compound, space group, system, theory, remark, result, measured
AlB₇N₈, Cmm2, -, PBE+D3(BJ), -, direction-averaged hole mass mh (harmonic mean) 1.661 m_e, -
Sn₂GeSiO₈, Pmmm, -, GGA-PBE, -, direction-averaged hole mass mh (harmonic mean) 1.551 m_e, -
LuLaGeI₂, -, "sheet, +1.2% in-plane biaxial strain", GGA-PBEsol, -, direction-averaged hole mass mh (harmonic mean) 0.430 m_e; total energy per atom referenced to zero strain 2.146 meV per atom; average in-plane stress (tensile positive) 0.936 N/m, -
PHF₂, P2₁2₁2₁, -, rev-vdW-DF2, doubtful, direction-averaged hole mass mh (harmonic mean) 1.568 m_e, -
MoWSe₄, -, "sheet, in the WMoS₄ lattice", GGA-PBEsol, -, direction-averaged hole mass mh (harmonic mean) 0.638 m_e, -
Ga₃In₃P₄As₂, Cm, -, GGA-PBE, doubtful: the gap is so narrow that the bands may be inverted, direction-averaged hole mass mh (harmonic mean) 0.078 m_e, -
SiCO₄, P2₁, -, rSCAN, doubtful, direction-averaged hole mass mh (harmonic mean) 2.649 m_e, -
MgSnCdO₃, Pmm2, -, LDA, -, direction-averaged hole mass mh (harmonic mean) 1.645 m_e, -
Mo₄SSe₃Te₄, Pm, -, r2SCAN+rVV10, -, direction-averaged hole mass mh (harmonic mean) 1.098 m_e, -
cubic indium phosphide, F-43m, "biaxial ε∥ = -1.2%, (001) plane", r²SCAN, -, direction-averaged hole mass mh (harmonic mean) 0.173 m_e, "unstrained InP (zincblende, F-43m): hole mass 0.6 m_e"
Ti3SiO8, C2/m, on the lattice of Sn3SiO8, GGA-PBE, -, direction-averaged hole mass mh (harmonic mean) 2.191 m_e, -
Al2SeS, P-6m2, -, r2SCAN+D3(BJ), -, direction-averaged hole mass mh (harmonic mean) 0.540 m_e, -
Al4HfTiO10, Amm2, -, LDA, -, direction-averaged hole mass mh (harmonic mean) 1.032 m_e, -
Sn₅ZnO₆, Cm, -, vdW-DF, -, direction-averaged hole mass mh (harmonic mean) 0.774 m_e, -
B₂NP, P3m1, -, GFN1-xTB (tight binding), -, direction-averaged hole mass mh (harmonic mean) 0.366 m_e; G_Hill 174.3 GPa; isotropic Young's modulus in the Voigt–Reuss–Hill (VRH) scheme 412.7 GPa; elastic constant C11 435.3 GPa; elastic constant C12 85.16 GPa, -
willemite-II silicon nitride, -, -, GLLB-SC, doubtful, direction-averaged hole mass mh (harmonic mean) 1.690 m_e, -
B₄N₃P, Cm, -, GGA-PBE, -, direction-averaged hole mass mh (harmonic mean) 0.359 m_e, -
Ga4Cl7, R-3m, at 4 GPa, TPSS, -, direction-averaged hole mass mh (harmonic mean) 1.994 m_e, -
Zn₄MgO₅, I-4m2, -, AM05, -, direction-averaged hole mass mh (harmonic mean) 0.640 m_e, -
GeTiO₄, P312, "biaxial ε∥ = -1%, (0001) plane", GGA-PBEsol, doubtful, direction-averaged hole mass mh (harmonic mean) 2.505 m_e, -
Cs₂ClBr, P4/mmm, "+3% biaxial strain parallel to (001), zero out-of-plane strain", GGA-PBEsol, -, direction-averaged hole mass mh (harmonic mean) 1.079 m_e; total energy per atom referenced to zero strain 7.832 meV per atom; ⟨σ∥⟩ (tension positive) 1.099 GPa, -
elpasolite cesium sodium indium chloride, -, "biaxial ε∥ = +0.8%, (001) plane", GGA-PBE, doubtful, direction-averaged hole mass mh (harmonic mean) 1.681 m_e, -
cubic perovskite LaAlO₃, -, -, vdW-DF, doubtful, direction-averaged hole mass mh (harmonic mean) 0.974 m_e, -
AlGa₅N₆, Cm, -1.2% uniaxial strain parallel to [010], revPBE+D3(BJ), -, direction-averaged hole mass mh (harmonic mean) 0.486 m_e, -